Calculated properties

Mg2Al2S2Se3 [#164]; GLLB-SC; theoretical band gap: 3.21 eV